Computed values

Formula	Space group	Case	Theory	Remark	Result
α-aluminum(III) oxide	R-3c	oxygen-site carbon neighboring aluminum-site zinc, charge -1, spin 1, about C1 symmetry, nucleus: O with 3 Al at 1.82 to 1.93 Å and 1 Zn at 1.96 Å, 2.88 Å from the atom with the most spin	hybrid DFT (HSE06)	-	isotropic ¹⁷O hyperfine coupling a -14.4 MHz; axial ¹⁷O hyperfine coupling b (A∥ = a + 2b) -2.95 MHz; quadrupole coupling eQVzz/h of ¹⁷O 2.23 MHz; field-gradient asymmetry η 0.37; net spin on the atom (in its Voronoi cell) 0.038 electrons; net s spin on the atom (in its PAW sphere) 0.003 electrons
ferroelectric orthorhombic hafnium(IV) oxide	-	hafnium-site aluminum neighboring hafnium-site scandium, charge -1, spin 1/2, about C1 symmetry, nucleus: O with 1 Al at 1.91 Å, 1 Hf at 2.29 Å and 1 Sc at 2.57 Å, with the most spin	hybrid DFT (HSE06)	this charge is never the stable one; the electron may be partly the host's own	isotropic ¹⁷O hyperfine coupling a -48.7 MHz; axial ¹⁷O hyperfine coupling b (A∥ = a + 2b) -117 MHz; quadrupole coupling eQVzz/h of ¹⁷O -12.6 MHz; field-gradient asymmetry η 0.42; net spin on the atom (in its Voronoi cell) 0.767 electrons; net s spin on the atom (in its PAW sphere) 0.012 electrons
cubic yttrium sesquioxide	Ia-3	yttrium-site calcium neighboring yttrium-site zirconium, charge -1, spin 1/2, on the Y site with 6 O at a mean 2.28 Å and the Y site with 6 O at a mean 2.28 Å, about C1 symmetry, nucleus: O with 1 Zr at 2.17 Å, 2 Y at 2.26 to 2.35 Å and 1 Ca at 2.44 Å, 2.17 Å from the atom with the most spin	r2SCAN on HSE06 geometries	in a test radical the isotropic part was over 25% off the all-electron value	isotropic ¹⁷O hyperfine coupling a -15.5 MHz; axial ¹⁷O hyperfine coupling b (A∥ = a + 2b) -1.92 MHz
bixbyite diindium trioxide	-	indium-site aluminum neighboring indium-site magnesium, charge 0, spin 1/2, on the In site with 6 O at a mean 2.18 Å and the In site with 6 O at a mean 2.19 Å, about C1 symmetry, nucleus: O with 1 Al at 1.97 Å and 2 In at 2.26 to 2.35 Å, with the most spin	PBEsol on HSE06 geometries	a lower, rearranged state exists	isotropic ¹⁷O hyperfine coupling a -22.6 MHz; axial ¹⁷O hyperfine coupling b (A∥ = a + 2b) -80.2 MHz; quadrupole coupling eQVzz/h of ¹⁷O -7.35 MHz; net spin on the atom (in its Voronoi cell) 0.542 electrons